First-principles data

r2SCAN+rVV10 with HSE06 band edges gives TiO2 (112) [I41/amd] on top of Ba2TiSi2O8 (100) [P4bm] a VBO (TiO2 relative to Ba2TiSi2O8) of 1.26 eV and a CBO (TiO2 relative to Ba2TiSi2O8) of -1.01 eV. r2SCAN+rVV10 predicts that the V3Sn (100) [Pm-3n]/Cu (100) [Fm-3m] interface has a work per unit area to separate the interface into two free surfaces of 3.20 J/m², a shortest interatomic distance across the interface of 2.51 angstrom and a contact potential difference V_CPD of -0.130 eV. r2SCAN+rVV10 predicts that the HfTe3 (001) [P21/m]/MgCl2 (0001) [P-3m1] interface has a shortest interatomic distance across the interface of 3.74 angstrom and an interface dipole of 0.0810 eV. DFT (r2SCAN) gives the Cd3W/a-Al2O3 interface (remark: a learned potential made the glass) an electrode work function (WF) after interface cleavage of 3.85 eV and an unrelaxed work of separation of 0.724 J/m². r2SCAN+rVV10 gives the CuGaS2 (110) [I-42d]/As2Te3 (001) [C2/m] interface a work per unit area to separate the interface into two free surfaces of 0.269 J/m², a shortest interatomic distance across the interface of 2.42 angstrom and an interface dipole of 0.536 eV. r2SCAN+rVV10 predicts that the Au (100) [Fm-3m]/ZnSb2O6 (100) [P42/mnm] interface (remark: this method failed a lab check: work of separation) has a work per unit area to separate the interface into two free surfaces of 0.869 J/m². r2SCAN+rVV10 gives the Ag (110) [Fm-3m]/SnS (100) [Pnma] interface a shortest interatomic distance across the interface of 2.70 angstrom and an interface dipole of 0.343 eV. r2SCAN+rVV10 gives the TaSi2 (10-11) [P6422]/Rb2S3 (010) [Cmc21] interface a shortest interatomic distance across the interface of 2.13 angstrom and an interface dipole of 1.09 eV.